Calculated properties

r2SCAN+rVV10 predicts that amorphous Ge50Te33S17 (remark: a learned potential made the glass) has a density of 5.024 g/cm³, a Young's modulus of 32.7 GPa, a CN_avg of 3.02, a bond length averaged over all bonds of 2.589 Å and a formation energy per atom (E_form) of -0.00911 eV/atom. r2SCAN with HSE06's shift predicts that amorphous Ge46Se31Ga12As11 (remark: a learned potential made the glass; this method failed a lab check: Tauc gap, between like materials) has a calculated Tauc optical gap of 0.683 eV. r2SCAN with HSE06's shift gives amorphous Sn47Zn25Mg23In5 oxide (remark: a learned potential made the glass) a n(633 nm) of 1.994. r2SCAN with HSE06's shift gives amorphous Ga45Sn35Zn20 oxide (remark: a learned potential made the glass) a n(633 nm) of 2.021. r2SCAN with HSE06's shift gives amorphous Te48Si35Se17 (remark: a learned potential made the glass) a n(1550 nm) of 2.657. r2SCAN+rVV10 predicts that amorphous Si50Al29Hf21 oxide (remark: a learned potential made the glass) has a density of 3.987 g/cm³, a Young's modulus of 105 GPa, a ⟨CN_cation⟩ of 4.53, a bond length averaged over all bonds of 1.805 Å and a formation energy per atom (E_form) of -3.16 eV/atom. r2SCAN+rVV10 predicts that amorphous SiO2-Li2O-P2O5 (molar ratio 81:9.5:9.5) (remark: a learned potential made the glass) has a density of 2.218 g/cm³, a Young's modulus of 54.1 GPa, a ⟨CN_cation⟩ of 3.92, a bond length averaged over all bonds of 1.652 Å and a formation energy per atom (E_form) of -2.81 eV/atom. DFT (r2SCAN) predicts that amorphous Si0.6Al0.28B0.12O1.35N0.3 (remark: a learned potential made the glass) has a static relative permittivity of 5.73. DFT (r2SCAN) predicts that amorphous TiO2-La2O3-GeO2 (molar ratio 59.6:17:23.4) (remark: a learned potential made the glass) has a static relative permittivity of 20.6. r2SCAN+rVV10 gives amorphous Hf66Al34 oxide (remark: a learned potential made the glass) a density of 7.755 g/cm³, a Young's modulus of 155 GPa, a ⟨CN_cation⟩ of 5.84, a bond length averaged over all bonds of 2.026 Å and a formation energy per atom (E_form) of -3.56 eV/atom. DFT (r2SCAN) predicts that amorphous ZrO2-SiO2 (47 mol% SiO2, balance ZrO2) (remark: a learned potential made the glass) has a static relative permittivity of 11.3. r2SCAN+rVV10 predicts that amorphous Hf58Si27Al15 oxide (remark: a learned potential made the glass) has a density of 6.528 g/cm³, a Young's modulus of 113 GPa, a ⟨CN_cation⟩ of 5.33, a bond length averaged over all bonds of 1.967 Å and a formation energy per atom (E_form) of -3.40 eV/atom. DFT (r2SCAN) predicts that amorphous Si63Ge27Na10 oxide (remark: a learned potential made the glass) has a static relative permittivity of 5.07. r2SCAN+rVV10 gives amorphous Al74La19Zr7 oxynitride with 38% N (remark: a learned potential made the glass) a density of 4.163 g/cm³, a Young's modulus of 143 GPa, a ⟨CN_cation⟩ of 4.77, a bond length averaged over all bonds of 2.056 Å and a formation energy per atom (E_form) of -2.57 eV/atom. r2SCAN+rVV10 predicts that amorphous Te58Se22Ge20 (remark: a learned potential made the glass) has a density of 5.172 g/cm³, a Young's modulus of 18.9 GPa, a CN_avg of 2.50, a bond length averaged over all bonds of 2.611 Å and a formation energy per atom (E_form) of -0.00157 eV/atom. r2SCAN+rVV10 gives amorphous C65B16H14N5 at 2.111 g/cm³ (remark: a learned potential made the glass) a Young's modulus of 215 GPa, a CN_avg of 3.24, a bond length averaged over all bonds of 1.485 Å, a formation energy per atom (E_form) of 0.251 eV/atom and a pressure (−Tr(σ)/3) of 1.4 GPa.